| crystal | symmetry | system | method | remark | result |
|---|---|---|---|---|---|
| Ti at the coincidence-site-lattice interface Rh(111)/bcc Ta(110) | - | substituting on the most compressed Rh site, one solute atom per 0.75 nm², matched at 6:5 surface cells, rotated by 19.5°, Ta strained by -0.4% and -2.4% | DFT (r2SCAN) | not checked against measurements; an idealized interface, with no sites tried inside the Ta | ΔE_seg (bulk Rh substitutional reference, negative = exothermic segregation) 0.14 eV |
| wurtzite GaN | P63mc | Fe on Ga's site next to Zn on Ga's site, charge 0, spin 2, about C1 symmetry, nucleus: Ga with 4 N at 1.94 to 1.97 Å, 3.2 Å from the atom with the most spin | DD-PBE0 on HSE06 geometries | the isotropic part lacks core polarization | isotropic hf interaction constant a of ⁶⁹Ga 22.8 MHz; axial hyperfine coupling constant b of ⁶⁹Ga (with A∥ = a + 2b) 1.93 MHz |
| reaction MoOCl4(g) + 4/3 NH3(g) → Mo(s) + 1/6 N2(g) + NO(g) + 4 HCl(g) | - | - | RPBE//rev-vdW-DF2 | this method missed its lab check, putting depositions too far uphill | reaction energy from total electronic energies 5.04 eV; reaction free energy at 200 °C with each gas at 1 bar 2.79 eV; reaction free energy at 300 °C with each gas at 1 bar 2.41 eV; reaction free energy at 400 °C with each gas at 1 bar 2.02 eV |
| atomic O on acac-precovered Ir(211) (1.6 acac/nm²) | - | 1.82 nm² cell, acac: acetylacetonate | optB88-vdW//rev-vdW-DF2 | the same calculation in rev-vdW-DF2 missed its lab check on clean surfaces; the layer has a lower arrangement that the search missed; the search may have missed a lower arrangement of the layer; the clean surface's cell may differ in width | adsorption energy relative to that on the clean surface (positive = destabilized) 0.05 eV |
| bare Ru(0001) surface | - | C atom (bonded to 3 H and C, and to Ru of the surface) of intact adsorbed Hf(MeCp)2Me(OMe), coverage 0.63 per nm² | r²SCAN+rVV10 | partly dissociated, with a bond stretched by over 18%; at best metastable, as a reacted form is lower | min. C-H bond distance 1.09 Å; longest C–H bond 1.14 Å; carbon–carbon bond length 1.48 Å; adsorbate–substrate bond distance d(C–Ru) 2.61 Å; Δz above the uppermost heavy atom of the adsorbate-free surface 2.6 Å |
| low-cristobalite SiO₂(101) with 4.9 single silanol groups per square nanometre | - | reaction O-Ni(iPr-amd)* + H2S → O-Ni(SH)* + HiPr-amd (co-reactant's ligand exchange; following O-H* + Ni(iPr-amd)2 → O-Ni(iPr-amd)* + HiPr-amd; the grafted Ni is bonded to one O and one OH of the surface; iPr-amd = N,N'-diisopropylacetamidinato), 1.63 nm² cell | transition-state theory on rev-vdW-DF2//r²SCAN+rVV10 | r2SCAN+rVV10 missed its lab check on barriers; a lower path may exist; a spin crossing wasn't calculated; the products lie above the transition state; the reference surface isn't in its lowest form; the reference surface relaxed to a lower form | lg(r/s⁻¹) per free surface site, gas → TS, 1 Torr, 100 °C -1.2; lg(r/s⁻¹) per free surface site, gas → TS, 1 Torr, 200 °C -0.7; lg(r/s⁻¹) per free surface site, gas → TS, 1 Torr, 300 °C -0.3; lg(r/s⁻¹) per free surface site, gas → TS, 1 Torr, 400 °C -0.1; log10[k(100 °C)/s⁻¹], starting from the adsorbed state 1.4; log10[k(200 °C)/s⁻¹], starting from the adsorbed state 3.7 |
| H/Ge(001)-(2×1), H-covered everywhere but the reaction site | - | reaction F* + H* → HF(g) (recombinative desorption) at facing atoms of two dimer rows (Ge-F and Sn-H), 2.56 nm² cell | RPBE//r²SCAN+rVV10 | r2SCAN+rVV10 missed its lab check on barriers; a state with two lone dangling bonds may have a lower, spin-polarized form | E_a 1.58 eV; reverse barrier from the adsorbed products 0.54 eV; overall energy barrier including desorption (largest rise from any state to a later one) 1.58 eV |
| bare GaAs(110) | - | etch step (*As)2(*AsCl)GaCl → the surface without it + GaCl(g) (GaCl leaving; once the site has reacted with 1 Cl2), 1.35 nm² cell | r²SCAN+rVV10 | a structure isn't fully relaxed; it's only for a move to another site; the saddle may be that of another motion | change in outward dipole moment per cell from the initial surface to the transition state 0.08 e Å |
| hexagonal rhenium (Re) | P6₃/mmc, no. 194 | unsupported nanowire of diameter 1 nm with its axis along [0001], made, 24 atoms per repeat | RPBE on rescaled r²SCAN geometries | not checked against measurements | energy per atom relative to the bulk crystal at 0 K 1.095 eV atom⁻¹; excess energy per unit nominal surface area at 0 K 2.94 J/m² |
| CN adsorbed on Al/Cu-terminated η2-CuAl(001) (axes b < c < a) | - | - | optB88-vdW//rev-vdW-DF2 | the same calculation in rev-vdW-DF2 missed its lab check | ΔE_form with CH₄, NH₃ and H₂ gases as the energy reference 1.67 eV |
| amorphous ternary oxide containing indium and zinc in a mole ratio of 1 to 2 | - | Zn atom (with a share of the trapped electrons; neighbours O at 1.96, 1.99 and 2.00 Å; nearest metal Zn at 2.72 Å; 3.24 Å from the defect) at an O vacancy holding one H (charge -1; as H on metal; the missing O was bonded to 2 In and 2 Zn; nearest metals Zn at 1.9 Å, In at 2.1 Å, In at 2.3 Å, Zn at 2.7 Å and Zn at 3.2 Å) | r²SCAN ΔSCF | not checked against measurements; a learned potential made the glass; it may ionize in a larger cell; metals trap two of the electrons, and in HSE06 such forms are almost never as stable as charge +1; without the cell's charged background, about 0.2 eV higher per unit of positive charge | Zn 2p core-level shift (CLS) from the mean Zn binding energy in the pristine film -0.45 eV |
| SrTiO₃ in the perovskite structure with 1 Ca and 1 Zr substituting for Sr and Ti, respectively, per 8 f.u. | - | one quasi-random cell, stress-free, space group P1, pseudocubic axes a ≤ b ≤ c, single domain at 0 K and fixed strain | DFT (LDA) | the same calculation in r2SCAN+rVV10 missed its lab check; the perovskite cell's tilts and polarity may come from its cation order; a very soft mode makes the permittivity uncertain along one axis; the cell is polar, so this may be a frozen ferroelectric's response; omits the quantum motion that keeps real SrTiO3 non-polar | smallest eigenvalue of the static dielectric tensor 88.7; principal static dielectric constant ε_2 (ε_1 ≤ ε_2 ≤ ε_3) 137; static dielectric constant ε_s (largest principal component) 290 |
| gaseous SiO(OH) | - | name: hydroxooxosilicon | G0W0@ωB97X-D3(BJ)//ωB97X-D3(BJ) | not checked against measurements | BE of occupied level 1 (levels counted from the highest, degeneracies grouped) 10.4 eV; BE of occupied level 2 (levels counted from the highest, degeneracies grouped) 11.6 eV; BE of occupied level 3 (levels counted from the highest, degeneracies grouped) 12.0 eV; BE of occupied level 4 (levels counted from the highest, degeneracies grouped) 13.1 eV; BE of occupied level 5 (levels counted from the highest, degeneracies grouped) 14.2 eV; BE of occupied level 6 (levels counted from the highest, degeneracies grouped) 14.4 eV |
| the gas-phase reaction RhCp(CO)(NCMe) → RhCp(CO) + MeCN | - | NCMe: acetonitrile | a collision-limit estimate on ωB97M-V//PBE0-D3(BJ) | not checked against measurements; a ground state's spin is unsure | common logarithm of an upper bound on the high-pressure-limit rate constant in s⁻¹ at 200 °C 4.4 |
| monoclinic Al₇ScN₈ | Cm, no. 8 | palladium substituting for scandium (Pd_Sc), an ordered alloy | G₀W₀@r²SCAN + r²SCAN relaxation energies | less sure for a partly filled d or f shell; an unsure finite-size correction; the host's gap may be too narrow; not converged with the cell's size; not checked against measurements | triple acceptor level (−2/−3) above E_v 4.74 eV |
| normal spinel magnesium aluminate | - | rhodium substituting for magnesium (Rh_Mg) | G₀W₀@r²SCAN + r²SCAN relaxation energies | less sure for a partly filled d or f shell; an unsure finite-size correction; the host's gap may be too narrow; not converged with the cell's size; not checked against measurements | triple donor level (+3/+2) above E_v 1.20 eV |
| NH₂/NH-terminated β-Si₃N₄(0001) (6.0 and 6.0 nm⁻², respectively) | - | reaction Al-N-H* + TiCl4 → Al-N-TiCl3* + HCl (next cycle's ligand exchange; following N-H* + AlMe3 → N-AlMe2* + CH4 and then N-AlMe2* + NH3 → N-AlMe(NH2)* + CH4 and then N-AlMe(NH2)* + NH3 → N-Al(NH2)2* + CH4; the grafted Al is bonded to one N and two NH2 of the surface), 1.50 nm² cell | r²SCAN+rVV10 | - | length of the newly formed Ti–N bond in the product 1.81 Å |
| amorphous In-Ga oxide (In:Ga = 1:5) | - | O atom (bonded to 3 Ga; 2.07 Å from the defect) at an O vacancy holding two H (charge +2; as one H on metal and a hydroxyl; the missing O was bonded to 3 Ga; nearest metals Ga at 1.9 Å, Ga at 1.9 Å, Ga at 3.1 Å, Ga at 3.8 Å and Ga at 3.9 Å) | DFT (r2SCAN) | not checked against measurements; a learned potential made the glass; without the cell's charged background, about 0.2 eV higher per unit of positive charge; with the core hole its sign may differ | ΔE_B(O 1s, initial state) with respect to the pristine-film O average 0.51 eV; defect-induced initial-state shift in the O 1s binding energy of the same atom 0.48 eV |
| baddeleyite-type hafnium oxide | - | complex formed by tungsten substituting for hafnium and a vacant oxygen site (W_Hf–Vac_O), charge 0, spin 1, on the O site with 4 Hf at a mean 2.20 Å, about C1 symmetry, nucleus: O with 2 Hf at 2.04 to 2.10 Å and 1 W at 2.06 Å, 2.06 Å from the atom with the most spin | r²SCAN on HSE06 geometries | in a test radical the isotropic part was over 25% off the all-electron value | ¹⁷O isotropic hyperfine coupling constant -3.78 MHz; A_dip(¹⁷O) (A∥ = A_iso + 2A_dip) -3.17 MHz |
| interstitially incorporated In in amorphous Zr₂Al₂O₇ | - | charge 0, mean over cells' lowest sites | PBEsol on r²SCAN geometries | not checked against measurements; a learned potential made the glass; charge or spin leaves the guest in some cells | E_sol vs. bulk In 2.42 eV; incorporation energy relative to an isolated In atom -0.30 eV |
| hydroxylated rutile SnO₂ (110) surface with terminal and bridging OH densities of 4.7 and 4.7 nm⁻² respectively | - | reaction O-H* + SnEt4 → O-SnEt3* + C2H6 (first ligand exchange), 1.29 nm² cell | rev-vdW-DF2//r²SCAN+rVV10 | not checked against measurements; sensitive to the slab's thickness | adsorption energy before reaction (negative if bound) -0.57 eV; reaction energy at the most stable site found, from separated reactants to separated products -1.12 eV |
| the reaction cyclo[CH2CH2CH2CH2CH2]* → cyclo[CH2CH2CH2CH2CH]* + H* on Al/Ru-terminated RuAl(110) | - | - | rev-vdW-DF2 | not checked against measurements | energy change of the surface reaction, each species adsorbed on its own -0.19 eV |
| hafnon (hafnium silicate) | - | copper substituting for silicon (Cu_Si) | DD-RSH-CAM | this method missed its lab check on levels | ZPL (e⁻ capture at q = -1) 5.45 eV; reorganisation energy λ for electron capture by a centre of charge -1 1.25 eV; average phonon energy ⟨ħω⟩ for electron trapping at a defect of charge -1 95 meV; lower-bound estimate of the Huang–Rhys parameter S for electron trapping in charge state -1 13.2; classical energy barrier to non-radiative electron capture by the defect in charge state -1 3.54 eV; E_em (radiative e⁻ capture, initial charge -1) 4.20 eV |
| clean NiSi(010) (Pnma setting, b the shortest axis) | - | N atom (in C6H18N3Sn; bonded to 2 C and Sn) of reacted Sn(NMe2)4 (split into C6H18N3Sn (on Ni and Si) and C2H6N (on Si)), coverage 0.44 per nm² | RPBE ΔSCF on r²SCAN+rVV10 geometries | its lab check passed, but had no case like this; the thin slab distorts; the surface is metastable, as it has a lower form; other products may be lower; a charge-transfer final state, so the main line may lie higher | N 1s core-level binding energy relative to E_F (calibrated against one experimental peak) 397.99 eV |
| C₂H₅ adlayer on Al-terminated D0₂₃ ZrAl₃(110) | - | 1.47 nm² cell | RPBE//rev-vdW-DF2 | not checked against measurements; the surface itself rearranges; at best metastable in rev-vdW-DF2; may be far too high, as forms that rebuild the surface were set aside | mean reaction energy per adsorbate for forming the adlayer from CH₄(g) and H₂(g), at 8.8 nm⁻² 2.50 eV; mean reaction energy per adsorbate for forming the adlayer from CH₄(g) and H₂(g), at 10.2 nm⁻² 2.86 eV |
| aqueous cleavage of the Si-O bond of SiF-O at a corner of the cage Si4O6, whose other corners bear H (a cluster model of SiO2) by water (helped by H3PO4) | - | 3 further explicit waters, etchant at 1 mol/L, associative path | r²SCAN-D4/SMD//B3LYP-D4 | this method missed its lab check | G(reactant complex) − G(separated reactants) at 25 °C 21.2 kJ/mol; ΔG of TS1 for Si-O bond formation at 25 °C with respect to the separate reactants 31.7 kJ/mol; Gibbs free energy of the first intermediate (adduct) relative to the separated reactants at 25 °C 19.3 kJ/mol; TS2 free energy vs. free reactants (2 H transfers, 25 °C) 27.5 kJ/mol; Gibbs free energy of the second intermediate (adduct) relative to the separated reactants at 25 °C 19.0 kJ/mol; Gibbs free energy of TS3 (Si-O bond cleavage and H transfer) relative to the separated reactants at 25 °C 17.4 kJ/mol |
| germanium (Ge) | Fd3̄m, no. 227 | ordered In-for-Ge substitution (1 per 16 Ge sites), neutral Ge15In cell of symmetry F-43m, in tension along [111], other stresses relaxed | DFT (r2SCAN) | - | lateral strain normal to both the tensile axis and [11̄0] at 1% elongation -0.2 %; lateral strain normal to both the tensile axis and [11̄0] at 2.5% elongation -0.5 %; lateral strain normal to both the tensile axis and [11̄0] at 5% elongation -0.9 %; lateral strain normal to both the tensile axis and [11̄0] at 7.5% elongation -1.3 %; lateral strain normal to both the tensile axis and [11̄0] at 10% elongation -1.5 %; lateral strain normal to both the tensile axis and [11̄0] at 12.5% elongation -1.8 % |
| rhombohedral lanthanum aluminate | R3̄c, no. 167 | complex formed by silicon substituting for aluminum and hydrogen at an interstitial site (Si_Al–Hᵢ), charge 0, atom: O with 1 Si at 1.72 Å and 4 La at 2.33 to 3.14 Å, 1.7 Å from the defect | HSE06 ΔSCF on r²SCAN geometries | such values missed their lab check | O 1s core-electron binding energy shift (ΔCEBE) relative to the pristine lattice -0.44 eV |
| Mo3Al | Pm-3n | free-standing 0.44 nm diameter [110] nanowire, 7 atoms per repeat, as Al2Mo5 | DFT (r2SCAN) | not checked against measurements; magnetic here, unlike the bulk, perhaps spuriously | energy ΔE above the bulk crystal at T = 0 K with Al metal as the reservoir for atoms in excess of stoichiometry 2.480 eV atom⁻¹; 0 K surface excess energy per nominal area with a metallic Al reservoir for off-stoichiometric atoms 2.88 J/m² |
| 4H-silicon carbide | P6₃mc, no. 186 | complex formed by nitrogen substituting for carbon and titanium substituting for silicon (N_C–Ti_Si), 4H polytype, charge 0, spin 1/2, on the hexagonal site of C and the quasi-cubic site of Si, about Cs symmetry, nucleus: Si with 1 N at 1.83 Å and 3 C at 1.86 to 1.89 Å, 3.0 Å from the atom with the most spin | PBEsol on HSE06 geometries | the isotropic part lacks core polarization | isotropic HFCC of ²⁹Si -28.3 MHz; anisotropic HF interaction constant b for ²⁹Si (defined by A∥ = a + 2b) -0.18 MHz |
| Cl-dosed clean W(110), 7.1 Cl atoms/nm² | - | one impact of a neutral 25 eV Ar atom, incident along the normal, aimed at a point 0.1 Å from the highest atom, which is Cl, on a line that passes 0.08 Å from Cl 1.9 Å above the top and 1.30 Å from W 0.1 Å below the top, slab at 0 K, depths below the host's highest atom, negative above it | r²SCAN molecular dynamics | one trajectory, not a mean | distance from the impinging particle to its closest neighbor after 1.2 fs of simulation time 3.67 Å; distance from the impinging particle to its closest neighbor after 7.1 fs of simulation time 3.02 Å; distance from the impinging particle to its closest neighbor after 13.1 fs of simulation time 2.38 Å; distance from the impinging particle to its closest neighbor after 19.4 fs of simulation time 1.80 Å; distance from the impinging particle to its closest neighbor after 24.2 fs of simulation time 1.61 Å; distance from the impinging particle to its closest neighbor after 36 fs of simulation time 2.23 Å |
| the reactant complex of the gas-phase ligand exchange PtH2(CH3)Cp + AlH3 → PtH3Cp + AlH2(CH3) | - | singlet | ωB97M-V//ωB97X-D3(BJ) | not checked against measurements | enthalpy relative to the separated reactants at 298 K -51.1 kJ/mol |